First-principles data

When monoclinic TaW₇ (C2/m) (-2.25% biaxial strain in the (001) plane) is calculated with PET-MAD-S 1.6 (machine-learned potential), the volume is 16 Å³/atom. When monoclinic Co₄KNaSe₄ (C2/m) (+0.75% biaxial strain in the (001) plane) is calculated with SevenNet-l3i5 (machine-learned potential), the energy relative to the unstrained cell is 0.451 meV/atom and the mean in-plane stress, positive in tension is 0.494 GPa.